Formula & Symmetry & Theory & Result \\
\hline
cubic ScHfIrZn & F$\bar{4}$3m & r²SCAN & Im ε$_{inter}$ at ħω = 0.5 eV 50; Im ε$_{inter}$ at ħω = 0.75 eV 41; Im ε$_{inter}$ at ħω = 1 eV 30; Im ε$_{inter}$ at ħω = 1.25 eV 27; Im ε$_{inter}$ at ħω = 1.5 eV 26; Im ε$_{inter}$ at ħω = 2 eV 11 \\
tetragonal Zr$_2$FeCo & P4/mmm & r²SCAN & Im ε$_{inter}$ at ħω = 0.5 eV 22; Im ε$_{inter}$ at ħω = 0.75 eV 17; Im ε$_{inter}$ at ħω = 1 eV 15; Im ε$_{inter}$ at ħω = 1.25 eV 16; Im ε$_{inter}$ at ħω = 1.5 eV 19; Im ε$_{inter}$ at ħω = 2 eV 21 \\
Ga2TeSeS & No. 9 & r2SCAN+rVV10 & mean atoms-in-molecules (AIM) basin volume for Ga 14.9 Å3; mean atoms-in-molecules (AIM) basin volume for Te 39.3 Å3; mean atoms-in-molecules (AIM) basin volume for Se 32.0 Å3; mean atoms-in-molecules (AIM) basin volume for S 28.0 Å3 \\
hexagonal VCu$_2$ & P6/mmm & r²SCAN & unscreened Drude plasma frequency ħω_p 2.37 eV; smallest eigenvalue of the unscreened plasma frequency tensor 1.77 eV; lowest plasmon energy 13.61 eV; solar absorptivity of the opaque material 37 %; visible light transmittance of a 10 nm film 13 %; hyperbolic spectral bandwidth Δ(ħω) 0.00 eV \\
tetragonal Rb$_2$KCd$_2$Cl$_7$ & I4/mmm & r2SCAN+rVV10 & electron effective mass 0.47 m0 \\
monoclinic VWMo & C2/m & r²SCAN & shear elastic modulus 105 GPa; elastic modulus 278 GPa; Poisson coefficient 0.32; density 12.3 g/cm3; inverse volume compressibility 263 GPa; universal elastic anisotropy (A$_U$) 0.38 \\
triclinic KSn$_2$VCl$_8$ & P$\bar{1}$ & r2SCAN+U+rVV10 & electron effective mass 8.10 m0 \\
rhombohedral K$_3$LiU$_3$S$_8$ & R$\bar{3}$m & r2SCAN+rVV10 & S 3p-band center vs. VBM (occupied states) -2.88 eV \\